{"formula": "the gas-phase reaction AsMe2 → AsMe + Me", "xc": "ωB97M-V//PBE0-D3(BJ)", "bond dissociation enthalpy, ΔH_298 [kJ mol⁻¹]": 251.8, "ΔG (298 K, 1 bar) [kJ mol⁻¹]": 210, "ΔG (500 K, 1 bar) [kJ mol⁻¹]": 180, "ΔG (700 K, 1 bar) [kJ mol⁻¹]": 151}
{"formula": "amorphous InGaZnO4 of low density (5.24 g/cm³)", "case": "Zn atom (bonded to 3 O and 1 H; to 4 O without the defect; 1.72 Å from the defect) at interstitial H (charge -1; as H on metal; nearest metals Zn at 1.6 Å, Zn at 1.7 Å, Ga at 3.0 Å, In at 3.1 Å and Zn at 3.1 Å)", "xc": "LAK on r²SCAN geometries", "remark": "such values missed their lab check; a learned potential made the glass; usually not the lowest form at this charge; includes a lasting rearrangement of the glass", "QCC C_Q for Zn-67 [MHz]": -17.0}
{"formula": "cubic Mo3Al", "sg": "Pm-3n", "case": "atomic site-swapping disorder, long-range order parameter S = 0.89, with 1 fully ordered and 0 fully disordered", "xc": "PBEsol", "typical nearest-neighbor distance d(Al–Al) [Å]": 4.24, "typical nearest-neighbor distance from Al to Mo [Å]": 2.73, "typical nearest-neighbor distance d(Mo–Mo) [Å]": 2.45}
{"formula": "bare molybdenum(110)", "case": "reaction MoO2Cl2 → MoO2Cl* + Cl* at a full inhibitor layer of trichloro(propyl)silane (bound by Si(nPr)Cl3 → SiC3H7* + 3 Cl*; 2.0 per nm²), less one molecule per cell,, A = 1.54 nm² per cell", "xc": "r²SCAN+rVV10", "remark": "not checked against measurements; an unconfirmed saddle; the inhibitors move aside, over an unknown barrier; the reference layer relaxed to a lower form", "ETS relative to the separated reactants [eV]": -4.06, "reaction barrier from the adsorbed state [eV]": 0.18}